First-principles data

DFT-r2SCAN gives AlIrCrV (space group No. 216) an absorption of a small sphere in water (400 to 700 nm) of 7.3 μm²/μm³ and an absorption of a small sphere in water (700 to 1350 nm) of 4.4 μm²/μm³.
DFT-r2SCAN predicts that NbGa2Al (space group I-4m2) has an absorption of a small sphere in water (400 to 700 nm) of 5.7 μm²/μm³ and an absorption of a small sphere in water (700 to 1350 nm) of 1.7 μm²/μm³.
r2SCAN+rVV10 predicts that In$_2$BaSb$_2$ (space group No. 194) has an absorption of a small sphere in water (400 to 700 nm) of 7.9 μm²/μm³ and an absorption of a small sphere in water (700 to 1350 nm) of 1.0 μm²/μm³.
DFT-r2SCAN gives Ta8W2Mo (space group C2/m) an absorption of a small sphere in water (400 to 700 nm) of 14 μm²/μm³ and an absorption of a small sphere in water (700 to 1350 nm) of 5.2 μm²/μm³.
DFT-r2SCAN gives IrNiBaGe$_2$ (space group No. 119) an absorption of a small sphere in water (400 to 700 nm) of 21 μm²/μm³ and an absorption of a small sphere in water (700 to 1350 nm) of 6.3 μm²/μm³.
DFT-r2SCAN gives Nb$_3$C$_2$ (space group No. 164) an absorption of a small sphere in water (400 to 700 nm) of 13 μm²/μm³ and an absorption of a small sphere in water (700 to 1350 nm) of 3.9 μm²/μm³.
DFT-r2SCAN predicts that GaTi$_4$AsN$_2$ (space group No. 187) has an absorption of a small sphere in water (400 to 700 nm) of 14 μm²/μm³ and an absorption of a small sphere in water (700 to 1350 nm) of 5.2 μm²/μm³.
DFT-r2SCAN gives Mo$_4$W$_8$V (space group No. 166) an absorption of a small sphere in water (400 to 700 nm) of 10 μm²/μm³ and an absorption of a small sphere in water (700 to 1350 nm) of 4.4 μm²/μm³.
DFT-r2SCAN gives InMg$_2$BaSi (space group No. 107) an absorption of a small sphere in water (400 to 700 nm) of 16 μm²/μm³ and an absorption of a small sphere in water (700 to 1350 nm) of 6.2 μm²/μm³.
DFT-r2SCAN gives Ag$_6$MgSb (space group No. 123) an absorption of a small sphere in water (400 to 700 nm) of 19 μm²/μm³ and an absorption of a small sphere in water (700 to 1350 nm) of 3.5 μm²/μm³.
DFT-r2SCAN gives CuLa$_2$Ca (space group No. 99) an absorption of a small sphere in water (400 to 700 nm) of 24 μm²/μm³ and an absorption of a small sphere in water (700 to 1350 nm) of 4.7 μm²/μm³.
DFT-r2SCAN predicts that GaAuLa$_4$O (space group No. 63) has an absorption of a small sphere in water (400 to 700 nm) of 22 μm²/μm³ and an absorption of a small sphere in water (700 to 1350 nm) of 5.2 μm²/μm³.
DFT-r2SCAN gives Au$_7$Cu$_5$Sr (space group No. 44) an absorption of a small sphere in water (400 to 700 nm) of 25 μm²/μm³ and an absorption of a small sphere in water (700 to 1350 nm) of 3.1 μm²/μm³.
DFT-r2SCAN gives Mg$_9$SrBa$_2$ (space group No. 166) an absorption of a small sphere in water (400 to 700 nm) of 22 μm²/μm³ and an absorption of a small sphere in water (700 to 1350 nm) of 5.0 μm²/μm³.
DFT-r2SCAN gives Ca2Ag9In (space group R-3m) an absorption of a small sphere in water (400 to 700 nm) of 30 μm²/μm³ and an absorption of a small sphere in water (700 to 1350 nm) of 2.6 μm²/μm³.
DFT-r2SCAN predicts that Zn$_2$Pt$_5$Ge (space group No. 55) has an absorption of a small sphere in water (400 to 700 nm) of 15 μm²/μm³ and an absorption of a small sphere in water (700 to 1350 nm) of 2.5 μm²/μm³.
DFT-r2SCAN predicts that MgHf2Ga2 (space group P4/mbm) has an absorption of a small sphere in water (400 to 700 nm) of 15 μm²/μm³ and an absorption of a small sphere in water (700 to 1350 nm) of 4.0 μm²/μm³.
DFT-r2SCAN predicts that Rh$_4$Ni$_2$Sc$_2$P (space group No. 139) has an absorption of a small sphere in water (400 to 700 nm) of 14 μm²/μm³ and an absorption of a small sphere in water (700 to 1350 nm) of 3.1 μm²/μm³.
DFT-r2SCAN predicts that Ga$_2$CuNiY (space group No. 119) has an absorption of a small sphere in water (400 to 700 nm) of 29 μm²/μm³ and an absorption of a small sphere in water (700 to 1350 nm) of 5.3 μm²/μm³.
DFT-r2SCAN predicts that Al$_4$Co$_2$Mn (space group No. 166) has an absorption of a small sphere in water (400 to 700 nm) of 17 μm²/μm³ and an absorption of a small sphere in water (700 to 1350 nm) of 6.4 μm²/μm³.
DFT-r2SCAN predicts that Au$_5$AgMg$_3$ (space group No. 193) has an absorption of a small sphere in water (400 to 700 nm) of 20 μm²/μm³ and an absorption of a small sphere in water (700 to 1350 nm) of 1.8 μm²/μm³.
DFT-r2SCAN predicts that Sr2Au4SnGe3 (space group P-4m2) has an absorption of a small sphere in water (400 to 700 nm) of 22 μm²/μm³ and an absorption of a small sphere in water (700 to 1350 nm) of 6.6 μm²/μm³.
DFT-r2SCAN predicts that PtRh$_6$V$_2$ (space group No. 12) has an absorption of a small sphere in water (400 to 700 nm) of 6.1 μm²/μm³ and an absorption of a small sphere in water (700 to 1350 nm) of 2.0 μm²/μm³.
DFT-r2SCAN gives W2MnB2 (space group Immm) an absorption of a small sphere in water (400 to 700 nm) of 13 μm²/μm³ and an absorption of a small sphere in water (700 to 1350 nm) of 4.6 μm²/μm³.
DFT-r2SCAN predicts that Pt$_3$RuY$_2$Si$_4$ (space group No. 115) has an absorption of a small sphere in water (400 to 700 nm) of 16 μm²/μm³ and an absorption of a small sphere in water (700 to 1350 nm) of 6.7 μm²/μm³.
DFT-r2SCAN gives RhNb$_5$Ta$_4$ (space group No. 123) an absorption of a small sphere in water (400 to 700 nm) of 15 μm²/μm³ and an absorption of a small sphere in water (700 to 1350 nm) of 3.3 μm²/μm³.
DFT-r2SCAN predicts that Sn$_{12}$YLa$_3$ (space group No. 123) has an absorption of a small sphere in water (400 to 700 nm) of 13 μm²/μm³ and an absorption of a small sphere in water (700 to 1350 nm) of 2.9 μm²/μm³.
DFT-r2SCAN gives InIrSc (space group No. 189) an absorption of a small sphere in water (400 to 700 nm) of 12 μm²/μm³ and an absorption of a small sphere in water (700 to 1350 nm) of 7.5 μm²/μm³.
DFT-r2SCAN predicts that In$_4$MgBa$_5$ (space group No. 123) has an absorption of a small sphere in water (400 to 700 nm) of 35 μm²/μm³ and an absorption of a small sphere in water (700 to 1350 nm) of 6.9 μm²/μm³.
DFT-r2SCAN predicts that W2Mo3 (space group I4/mmm) has an absorption of a small sphere in water (400 to 700 nm) of 9.2 μm²/μm³ and an absorption of a small sphere in water (700 to 1350 nm) of 5.0 μm²/μm³.
DFT-r2SCAN predicts that Ga$_2$RhY$_6$ (space group No. 189) has an absorption of a small sphere in water (400 to 700 nm) of 17 μm²/μm³ and an absorption of a small sphere in water (700 to 1350 nm) of 6.5 μm²/μm³.
DFT-r2SCAN gives Zn$_8$Pt$_4$Sr (space group No. 139) an absorption of a small sphere in water (400 to 700 nm) of 27 μm²/μm³ and an absorption of a small sphere in water (700 to 1350 nm) of 4.1 μm²/μm³.